DFT results

| crystal | system | theory | remark | result |
|---|---|---|---|---|
| Pbcn ZrO2 (010) slab in vacuum (5 cation layers) | indexed with a = 5.0 Å, b = 5.6 Å, c = 5.2 Å, no adsorbates | r2SCAN+rVV10 | not checked against measurements; the Pbcn crystal isn't quite a minimum; it may have no barrier to the lower form; only metastable | average Bader charge per cation in cation layer 1 from the higher-E_vac surface 2.56 e; average Bader charge per cation in cation layer 2 from the higher-E_vac surface 2.69 e; average Bader charge per cation in cation layer 3 from the higher-E_vac surface 2.69 e; average Bader charge per cation in cation layer 4 from the higher-E_vac surface 2.69 e; average Bader charge per cation in cation layer 5 from the higher-E_vac surface 2.56 e |
| vacuum-separated HfO2 (211) slab containing 5 cation planes and constructed from the antipolar orthorhombic structure (space group Pbca) | indexed with a = 10.0 Å, b = 5.2 Å, c = 5.0 Å, no adsorbates | r2SCAN+rVV10 | not checked against measurements | cation Bader charge averaged over cation layer 1 on both sides (layer 1 = outermost) 2.64 e; cation Bader charge averaged over cation layer 2 on both sides (layer 1 = outermost) 2.66 e; cation Bader charge averaged over cation layer 3 on both sides (layer 1 = outermost) 2.66 e |
| isolated slab with 6 metal-atom layers built from bulk P42/nmc Hf0.5Zr0.5O2 in the (110) orientation | indexed on a 3.6 × 3.6 × 5.2 Å cell, Hf and Zr in alternate planes, in-plane lattice relaxed, with areas as cut, bare | r2SCAN+rVV10 | not checked against measurements | cation Bader charge averaged over cation layer 1 on both sides (layer 1 = outermost) 2.60 e; cation Bader charge averaged over cation layer 2 on both sides (layer 1 = outermost) 2.67 e; cation Bader charge averaged over cation layer 3 on both sides (layer 1 = outermost) 2.68 e |